DFT results

Crystal  Space group  System  Method  Remark  Result
Cu-for-Al substitution at the CSL interface of Al3Sc(111) and Ti-terminated TiN(111)  -  1 solute per 0.87 nm², 1:4 surface unit cell match, twist angle 0°, TiN strain -3.4% and -3.4%  GGA-PBEsol  the same calculation in r2SCAN missed its lab check; an idealized interface, with no sites tried inside the TiN; the conductor would break within itself first  Rice-Wang strengthening energy per solute atom (positive = strengthening, negative = embrittling), solute remaining on the Al3Sc surface 0.24 eV
clean Cu(111)  -  tetrakis(ethylmethylamido)hafnium adsorbed on a full inhibitor layer of pyridine (bound by pyridine → C5H4N* + ½ H2; 4.7 per nm²), 1.48 nm² supercell, gas pressure 10 Pa  transition-state theory on r²SCAN+rVV10  not checked against measurements; with estimated vibrations  log10 of the equilibrium fractional coverage by the intact molecule at 250 °C, ignoring reactions -10.4
an N dangling bond (backed by three Ga) near the interface of Al2SiO5 on GaN(0001)  -  1.1 Å into the GaN from interface 2, the N face, (000-1), of GaN against Al2SiO5, total charge 0, reaction: among the atoms of N• + H2, a step that breaks N-H and forms N-H  HISS  one path at one site in one model; the dangling bond's spin starts on another atom; not checked against measurements  E_IS relative to neutral DB + H2(g) 0.16 eV; FS energy referenced to the separated reactants, neutral dangling bond and gas-phase H2 0.16 eV; reaction energy from isolated reactants to isolated products -0.36 eV
gas-phase ion-pair formation e⁻ + SeCl(OMe) → Se(OMe)⁺ + Cl⁻ + e⁻  -  -  CCSD(T)//ωB97X-D3(BJ)  not checked against measurements  0 K thermochemical limit for the reaction 7.84 eV
pair of neutral Cr and Br atoms in vacuum  -  lowest-lying electronic state obtained  scalar-relativistic r²SCAN  -  HOMO energy at 1.2 Å -4.47 eV; HOMO energy at 1.3 Å -4.34 eV; HOMO energy at 1.4 Å -4.23 eV; HOMO energy at 1.5 Å -4.21 eV; HOMO energy at 1.6 Å -4.25 eV; HOMO energy at 1.8 Å -4.49 eV
Rh(111) with 6.0 Cl/nm² on the terrace  -  etch step *RhCl2 + *Cl → RhCl3(g) (the Rh is an adatom, and takes Cl from the terrace), 0.99 nm² supercell  RPBE//r²SCAN+rVV10  not checked against measurements; another form of the site takes a further ligand with no barrier; its electronic state is in doubt; r2SCAN+rVV10's magnetism here may be an artefact; the open-shell product is less sure  ΔE to the separated products 1.33 eV
In-Ga-Zn oxide (amorphous, 2:1:1 metal atomic ratio)  -  O atom (bonded to 1 In, 1 Ga and 1 Zn at 1.80 to 2.12 Å), quenched structure 6, no defects  LAK on r²SCAN geometries  such values missed their lab check; a learned potential made the glass  NQCC C_Q for ¹⁷O 4.79 MHz
polar Pca2₁ HfO2 containing Al on 6.25% of cation sites together with compensating O-site vacancies on 1.56% of O sites  -  unstressed, a single quasi-random Hf30Al2O63 supercell, uniform P reversal in which polar and spacer layers trade places  r²SCAN+rVV10  -  mean anion shift relative to the cation sublattice 0.481 Å; effective charge of an anion over its travel -1.94 e
Al2SiO5 with an amorphous structure  -  one H2 molecule, at one supercell's bottleneck, ringed by 3 Al, 3 Si and 6 O atoms and centred 1.74 Å from the nearest atom of the empty host, with a closest H–O contact of 2.06 Å  PBE0-D3(BJ) on r²SCAN+rVV10 geometries  not checked against measurements; a learned potential made the glass  permeation barrier (highest point on the lowest-barrier path through the glass, relative to the free gas) 0.81 eV; migration energy E_m (deepest site to the peak of the lowest-barrier path across the glass) 0.90 eV
4H-SiC  P63mc  W replacing Si, k configuration on the Si sublattice, M(q = +2) = 0 μ_B, M(q = +1) = 1 μ_B  HISS + one-dimensional multiphonon theory with HSE06 coupling  other routes probably dominate; such values missed their lab check badly, and real capture can be far faster  hole capture cross section by direct multiphonon emission at 300 K for the defect in charge state +1 7.9e-22 cm²
OH-terminated wz-CoO(0001), 5.7 bridge-bonded OH per nm², a model for cobalt's native oxide  -  pyridine adsorbed, surface cell area 1.40 nm²  transition-state theory on optB88-vdW//r²SCAN+rVV10  not checked against measurements; includes a rearrangement of the surface; this method nearly closes the oxide's gap  Arrhenius desorption activation energy of the intact molecule at 250 °C 1.09 eV; log10 of the molecular desorption rate constant in s⁻¹ at 150 °C 3.8; log10 of the molecular desorption rate constant in s⁻¹ at 250 °C 6.3; log10 of the molecular desorption rate constant in s⁻¹ at 350 °C 8.0; log10 of the molecular desorption rate constant in s⁻¹ at 450 °C 9.2
α-GaN  -  F interstitial defect, total magnetic moment 0 μB for q = +1 and 1 μB for q = 0  HSE  one charge is never the lowest (negative U); from an extrapolated curve; such values missed their lab check  lattice relaxation energy in charge state +1, starting from the relaxed structure of charge state 0 1.71 eV; lattice relaxation energy in charge state 0, starting from the relaxed structure of charge state +1 3.62 eV
(Zn, Zr)-codoped w-AlN with Zn on 8.33% and Zr on 8.33% of cation sites  -  (0001) film, equibiaxial strain -1%, one SQS realization (Al40Zn4Zr4N48), single polarization domain  r²SCAN+rVV10  this method missed its lab check  piezoelectric strain coefficient d33,f of a clamped thin film, normal to the film plane 4.48 pm/V
aqueous cleavage of the Si-F bond of Si(OSiH3)3-F (a cluster model of fluorinated SiO2) by OH⁻  -  3 additional explicit H₂O, etchant at 1 mol L⁻¹, associative reaction path  ωB97M-V/SMD//B3LYP-D4  this method missed its lab check; no saddle was found, so a constrained structure stands in for it  electronic energy of the first transition state (Si-O bond formation) relative to the separated reactants -26.6 kJ mol⁻¹
amorphous InGaZnO4 of low density (4.75 g/cm³)  -  Zn atom (bonded to 4 O; 2.41 Å from the defect) at interstitial H (charge +1; as a hydroxyl; nearest metals Zn at 2.4 Å, In at 2.5 Å, Zn at 2.8 Å, Zn at 2.9 Å and Ga at 3.2 Å)  HSE06 on r²SCAN geometries  such values missed their lab check; a learned potential made the glass; includes a lasting rearrangement of the glass  QCC C_Q for Zn-67 -31.1 MHz
oxidative addition reaction Ru(CO)3 + H2O → RuH(OH)(CO)3 in the gas phase  -  -  ωB97M-V//ωB97X-D3(BJ)  -  quantum tunnelling correction factor at 100 °C from the Eckart model for the highest transition state 1; quantum tunnelling correction factor at 200 °C from the Eckart model for the highest transition state 1; quantum tunnelling correction factor at 300 °C from the Eckart model for the highest transition state 1; quantum tunnelling correction factor at 400 °C from the Eckart model for the highest transition state 1
O vacancy near the interface of HfO2/SiO2 on Si(001)  -  2.1 Å into the amorphous SiO2 from interface 3, the second interface of SiO2 with HfO2, total charge 0, reaction: Si-Si + H2 → Si-H + H-Si  HSE  one path at one site in one model; may include a change elsewhere in the stack; not checked against measurements  initial-state energy relative to the isolated neutral site and gas-phase H2 -0.43 eV; apparent activation energy relative to the separated neutral site and gas-phase H2 1.48 eV; final-state energy relative to the isolated neutral site and gas-phase H2 -2.01 eV
gaseous CH2FCH=CH2  -  name: 3-fluoropropene  ωB97M-V//ωB97X-D3(BJ)  the ion is at best metastable  contribution of carbon 2p atomic orbitals to the molecular orbital holding the excess electron in the dissociated anion 100 %; rms radius of the added electron's orbital after fragmentation of the anion 1.7 Å
gaseous Ga(C2H5)2(CH3)  -  -  ωB97X-D3(BJ)  -  dipole moment 0.09 D
CBrI⁺ formation from gas-phase CClBrI (e⁻ + CClBrI → CBrI⁺ + Cl + 2e⁻)  -  -  B2GP-PLYP-D3(BJ)//ωB97X-D3(BJ)  not checked against measurements  0 K thermochemical limit for the reaction 11.36 eV
bare NiAl(110)  -  Cl atom (bonded to B, and to Al of the surface; one of 2 alike) of intact adsorbed BCl3, coverage 1.08 per nm²  RPBE ΔSCF on r²SCAN+rVV10 geometries  its lab check passed, but had no case like this  Cl 2p3/2 XPS peak position on a Fermi-referenced binding-energy scale calibrated with one measured line 199.08 eV
otherwise clean Si(001)-2×1  -  reaction SiH2CH3* → SiH(CH3)* + H* (decomposition of an adsorbed fragment; the group's H moves to a surface Si atom that is bonded to its site, and its Si atom bonds to a surface Si atom that is bonded to its site) at neighbouring atoms of two dimers in one row (Si-SiH2CH3 and Si-H), 2.36 nm² cell  r²SCAN+rVV10  a bare dimer is flat rather than buckled in some state  H-Si bond length of the newly formed bond in the product 1.50 Å; d_Si-Si (new bond, final state) 2.35 Å
aqueous Si-O scission with HF as the etching species (Si(OSiH3)F2-OSiH3 cluster for SiO2)  -  1 M etchant, 3 more waters treated explicitly, associative channel, distinct from the lowest-lying path found  PBE0-D3(BJ)/SMD//B3LYP-D4  this method missed its lab check  Δ‡G at 25 °C (greatest increase from the reactants or any preceding local minimum) 63.9 kJ mol⁻¹
the reaction Co(CH3CH(CH2)NC(CH3)NCH(CH3)CH3)* → Co* + CH3CH(CH2)NC(CH3)NCH(CH3)CH3* on Al/Co-terminated CoAl(110)  -  -  r²SCAN+rVV10//rev-vdW-DF2  the same calculation in rev-vdW-DF2 missed its lab check; the energy of spin polarization is rev-vdW-DF2's; the program warned about an electronic state; may be too high, as its change with spin is borrowed; the barrier may be far too high, as the path may not begin at the reactant's lowest pose; DFT didn't follow the whole path; the slab's lower magnetic state isn't used  activation barrier relative to the adsorbed reactant 0.79 eV
oxidative addition reaction CuCl + H2O → CuH(OH)Cl in the gas phase  -  -  r²SCAN-D4//ωB97X-D3(BJ)  the same calculation in ωB97M-V missed its lab check on activation energies  H(TS) − H(separated reactants) at 298 K on the triplet (S = 1) surface 210.5 kJ mol⁻¹
Al2O3-on-Al0.25Ga0.75N heterostructure with (0001) substrate orientation  -  Al atom (bonded to 3 O at 1.73 to 1.79 Å; 1.9 Å from the defect's centre; 4.6 Å into the amorphous Al2O3 from the interface at the Ga face (0001) of Al0.25Ga0.75N) at an O vacancy (charge +1; spin moment 1 μB; 4.8 Å into the amorphous Al2O3 from the interface at the Ga face (0001) of Al0.25Ga0.75N) in a stack  r²SCAN ΔSCF on HSE06 geometries  atoms' shifts narrowly missed their lab check; one small model of the interface; the glass has partly ordered; the mean of any spin-split line; atoms move off their sites; the frozen core made Al's shifts 12% off in test molecules; includes this model's interface dipole  Al 2p binding energy minus its average over interior sites of the Al0.25Ga0.75N without the defect 1.31 eV
amorphous In-Ga-Zn oxide (In:Ga:Zn = 1:3:6)  -  O atom (bonded to 1 Ga and 2 Zn; 3.31 Å from the defect) at interstitial H (charge -1; as H on metal; nearest metals Ga at 1.6 Å, Zn at 2.1 Å, In at 2.7 Å, Zn at 3.2 Å and Ga at 3.3 Å)  HSE06 on r²SCAN geometries  such values missed their lab check; a learned potential made the glass; usually not the lowest form at this charge; includes a lasting rearrangement of the glass  NQCC C_Q for ¹⁷O 4.10 MHz
Ge(100)-(2×1), with one OH and one H on each dimer, and every OH on the same side of the row  -  band of the bend of OH bonded to Ge (2 modes per cell) at the reacting site after the step O-H* + MoO2Cl2 → O-MoO2Cl* + HCl, 1.3 nm² cell  rev-vdW-DF2  the product may have lower forms  intensity-weighted band centre (harmonic) 890 cm⁻¹
monoclinic ZrO2  -  Pt interstitial defect  r²SCAN with HSE06 band edges  a lower state may be missing; spin-orbit coupling matters here, and is left out; less sure for a partly filled d or f shell; an unsure finite-size correction; the host's gap may be too narrow  (2+/3+) triple donor level above the valence band 0.79 eV; (2+/3+) triple donor level below the conduction band 4.42 eV
Cl + Cl system (two neutral atoms in free space)  -  interaction energy as a fraction of the bare internuclear repulsion, lowest state identified  scalar-relativistic r²SCAN  not checked against measurements  ratio of the interatomic potential to the unscreened nuclear Coulomb repulsion at 0.15 Å 0.370; ratio of the interatomic potential to the unscreened nuclear Coulomb repulsion at 0.2 Å 0.283; ratio of the interatomic potential to the unscreened nuclear Coulomb repulsion at 0.25 Å 0.224; ratio of the interatomic potential to the unscreened nuclear Coulomb repulsion at 0.3 Å 0.185; ratio of the interatomic potential to the unscreened nuclear Coulomb repulsion at 0.35 Å 0.153; ratio of the interatomic potential to the unscreened nuclear Coulomb repulsion at 0.4 Å 0.124
CuZr2Ge4  Cmcm  r²SCAN meta-GGA geometry, axes labelled b, a, c from longest to shortest  r²SCAN  -  specific Sharvin conductance, (001) plane 0.371 ×10¹⁵ S/m²; specific Sharvin conductance, (100) plane 0.396 ×10¹⁵ S/m²; specific Sharvin conductance, (010) plane 0.178 ×10¹⁵ S/m²; specific Sharvin conductance, (110) plane 0.395 ×10¹⁵ S/m²; specific Sharvin conductance, (101) plane 0.349 ×10¹⁵ S/m²; specific Sharvin conductance, (011) plane 0.370 ×10¹⁵ S/m²
the reaction NH3* + O* → NH2* + OH* on Al/Sc-terminated Al3Sc(111)  -  -  rev-vdW-DF2  -  N-H bond length in the transition state (breaking bond) 1.43 Å; d_TS(H-O), forming bond 1.15 Å; magnitude of the imaginary frequency at the transition state in the rigid-slab approximation 873 cm⁻¹; net Bader charge of the adsorbate at the transition state -1.76 e; zero-point energy correction to the forward activation energy -0.13 eV